- Ba3V2O8 in R-3m: r²SCAN+D4 (remark: without LO-TO splitting) ω_max(Γ) 875 1/cm